Simulation summary

We ran DFT-LDA on a (100)-oriented surface of BaCaSb (P4/nmm, #129) (thickness t = 9.9 Å) and found that its calculated bandgap is 0.00 eV.
When Ga substituting for B in NaBH4 (P42/nmc) (1 in 8) is calculated with r²SCAN, the unit-cell parameter a is 4.369 Å, the c-axis length is 5.839 Å, the mean distance between the dopant and its 4 nearest neighbours is 1.563 Å and the volume change per atom is 5.800 %.
We ran HSE on a V_Te⁰ center (site 1 of 2) in ordered ZnSe₀.₂₅Te₀.₇₅ (Pmm2, #25) (32-atom host supercell) and found that its average displacement of first-nearest-neighbor atoms away from the defect site is -0.100 Å and its maximum change in position of a host atom is 0.866 Å.
When Mg7InSn2 (I4/mmm) is calculated with GGA-PBEsol, the electronic density of states near the Fermi level (within about 0.4 eV) is 0.269 states/eV per atom.
We ran GGA-PBEsol on a (100)-oriented surface of RuCo₂CuAl₄ (I4/mmm, #139) (thickness t = 9.8 Å) and found that its surface energy is 2.26 J m-2.
We ran r²SCAN on a (101)-oriented surface of powellite (calcium molybdate) (thickness t = 9.5 Å) and found that its electron affinity (EA) is 2.28 eV.
When Sc₄AsTe₃Se (Cm, #8) is calculated with PET-OMAD-S (machine-learned potential), the ΔHf is -1.31 eV atom⁻¹.
We ran HSE on a (100) film of WAgCu (about 11 Å thick, with Ni for the outermost Ag) and found that its calculated bandgap is 0.00 eV.
When aluminum sulfide (Cm, #8) is calculated with SCAN, the calculated bandgap is 2.49 eV. Experiment gives Al2S3 (α, P61) a band gap of 4.1 eV (300 K).
When Sc4Cu4Al4In3Sn (Immm) is calculated with HSE, the cell volume per atom is 18.1 Å³/atom.
When a (112̄0)-oriented surface of PbSn₂S₃ (P3̄m1, #164) (thickness t = 6.1 Å) is calculated with GGA-PBEsol, the mean NN distance is 2.703 Å, the separation of the film's two opposite outermost atomic planes is 3.945 Å and the shortest interatomic distance is 2.615 Å.
We ran rVV10 on LaBrI₂ (Cmcm, #63) and found that its calculated smallest direct gap is 2.290 eV.
When the (010) surface of PuNiC2 (Amm2) (6.8 Å film) is calculated with PBEsol+SOC, the net magnetic moment μ is 1.23 μ_B/atom.
When the (11-20) surface of KNaCu2Te2 (P-3m1) (8.8 Å film) is calculated with HSE, the calculated smallest direct gap is 2.419 eV.
We ran GGA-PBEsol on a (112̄0)-oriented surface of Ba₃As (R3̄m, #166) (thickness t = 4.6 Å) and found that its surface energy is 0.43 J m-2.
We ran GGA-PBEsol on a (100)-oriented surface of SmZn₂Al₂ (I4/mmm, #139) (thickness t = 6.2 Å) (remark: not the ground state) and found that its work function is 3.84 eV.